Computed values

crystal  system  method  remark  mean anion displacement relative to the cations [Å]  Z* of an anion averaged over its travel [e]
Pca2₁ Hf0.5Zr0.5O2 with Ge on 6.25% and Ti on 6.25% of the cation sites  cell relaxed to zero stress, single Hf14Zr14Ge2Ti2O64 SQS, all units switched together via the tetragonal structure  r2SCAN+rVV10  -  0.455  -1.92
polar orthorhombic (Pca21) Hf0.5Zr0.5O2 with Gd on 12.5% of the cation sites and F on 6.25% of the anion sites  stress-free, one quasi-random Hf14Zr14Gd4O60F4 cell, uniform polarization reversal with the polar and spacer layers swapping roles  r2SCAN+rVV10  -  0.550  -1.89
polar orthorhombic (Pca21) Hf0.5Zr0.5O2 with Sc on 12.5% of the cation sites and compensating vacancies on 3.12% of the O sites  film orientation (001), biaxial strain 0%, one Hf14Zr14Sc4O62 SQS, switching path: uniform, via Pbcm, oxygen through the cation planes  r2SCAN+rVV10  -  0.777  -2.02
wurtzite-structure AlN containing 4.17 at.% boron and 4.17 at.% lanthanum relative to total cations  fully relaxed, one Al44B2La2N48 SQS, uniform switching through the layered hexagonal (P6_3/mmc) structure  r2SCAN+rVV10  -  1.188  -2.96
polar orthorhombic (Pca21) ZrO2 with In on 6.25% of the cation sites and compensating vacancies on 1.56% of the O sites  uniform switching with polar-spacer interchange, (001) film, ε_biax = +2%, one quasirandom Zr30In2O63 cell  r2SCAN+rVV10  -  0.506  -1.88
Pca2₁ Hf0.5Zr0.5O2 with Y on 6.25% and Ta on 6.25% of the cation sites  film orientation (001), biaxial strain -2%, one Hf14Zr14Y2Ta2O64 SQS, switching path: uniform, via Pbcm, oxygen through the cation planes  r2SCAN+rVV10  -  0.687  -1.97
wurtzite-structure AlN containing 8.33 at.% zinc and 8.33 at.% zirconium relative to total cations  (0001) film, +3% biaxial strain, Al40Zn4Zr4N48 SQS cell, homogeneous polarization switching via the h-BN-like structure  r2SCAN+rVV10  -  1.011  -3.05
wurtzite GaN with In on 16.7% of the cation sites  (0001) film at 0% biaxial strain, one quasi-random Ga40In8N48 cell, uniform polarization reversal through the layered hexagonal structure  r2SCAN+rVV10  -  1.291  -2.97
polar orthorhombic HfO2 (No. 29) with 3.12% of the anions replaced by N and 1.56% of the O sites vacant to balance charge  (001) film, -2% biaxial strain, Hf32O61N2 supercell, uniform switching with O crossing the cation planes via Pbcm  r2SCAN+rVV10  -  0.692  -1.97
wz-Zn0.67Mg0.33O with Zr and compensating vacancies on 4.17% and 4.17% of the cation lattice sites, respectively  fully relaxed, one Zn28Mg16Zr2O48 SQS, uniform switching through the layered hexagonal (P6_3/mmc) structure  r2SCAN+rVV10  -  0.962  -1.99
Pca21 Sr:HfO2 (6.25% Sr on the cation sublattice, 3.12% compensating V_O on the O sublattice, dopants filling adjacent (001) cation planes in sequence)  zero stress, Hf30Sr2O62 supercell, homogeneous switching with the polar and spacer layers exchanging roles  r2SCAN+rVV10  -  0.520  -1.94
wurtzite ZnO doped with 25% Ca on the cation sites  (0001) film, -2% biaxial strain, Zn36Ca12O48 SQS cell, homogeneous polarization switching via the h-BN-like structure  r2SCAN+rVV10  -  1.286  -1.98
polar orthorhombic (Pca21) HfO2 with Al on 3.12% of the cation sites and P on 3.12% of the cation sites  stress-free, one quasi-random Hf30AlPO64 cell, uniform polarization reversal with the polar and spacer layers swapping roles  r2SCAN+rVV10  a more distorted form of the stress-free polar phase is lower  0.476  -1.93
polar orthorhombic (Pca21) Hf0.5Zr0.5O2 with Ge on 3.12% of the cation sites and Ce on 3.12% of the cation sites  stress-free, one quasi-random Hf15Zr15GeCeO64 cell, uniform polarization reversal with oxygen crossing the cation planes, through Pbcm  r2SCAN+rVV10  -  0.740  -2.04
wurtzite AlN with B on 8.33% of the cation sites and La on 8.33% of the cation sites  stress-free, one quasi-random Al40B4La4N48 cell, uniform polarization reversal through the layered hexagonal structure  r2SCAN+rVV10  -  1.175  -2.96
cation–anion codoped Pca2₁ Hf0.5Zr0.5O2 (Y on 3.12% of cation sites, H on 1.56% of anion sites)  cell relaxed to zero stress, single Zr16Hf15YO63H SQS, all units switched together via the tetragonal structure  r2SCAN+rVV10  -  0.565  -1.93